Simulation summary

| Crystal | Space group | Case | Theory | Remark | Result |
|---|---|---|---|---|---|
| CaCu2Al2 | I4/mmm | (100) surface, 6.2 Å film | r2SCAN | doubtful | DOS within ~0.2 eV of E_F 0.499 states/eV per atom |
| Mn₂Ni₇Y₃ | C2/m | substitutional rhenium impurity at the manganese site (Re_Mn), on 1 of 6 sublattice sites | r2SCAN | - | DOS within ~0.4 eV of E_F 0.729 states/eV per atom; spin polarization around the Fermi energy -20.10 %; total magnetic moment per cell 22.32 μ_B; maximum spin magnetic moment on a single atom 3.643 μ_B |
| NiAs-type CuSn | - | substitutional gallium impurity at the tin site (Ga_Sn), on 1 of 16 sublattice sites | r²SCAN+SOC | - | DOS within ~0.4 eV of E_F 0.278 states/eV per atom |
| H3GaNF3 | C2 | Zn substituting for Ga, 1 in 6 | HLE16 | - | total magnetic moment per cell 1 μ_B; maximum spin magnetic moment on a single atom 0.510 μ_B |
| K2NiF4-type Ba₂O₄Zr | - | substitutional cesium impurity at the barium site (Cs_Ba), on 1 of 10 sublattice sites | BLYP | - | maximum spin magnetic moment on a single atom 0.151 μ_B |
| Ge₂Ni₂Sr | I4/mmm | (1 0 1) surface, 3.8 Å thick film | HSE06 | doubtful | workfunction 4.4 eV |
| Ti2Au | I4/mmm | neutral Au vacancy, 27-atom cell | HSE06 | - | DOS within ~0.4 eV of E_F 0.434 states/eV per atom |
| Br₂I₄Mg₂Mn | C2/m | - | r²SCAN+rVV10 | - | mean atomic volume 32 Å3/atom |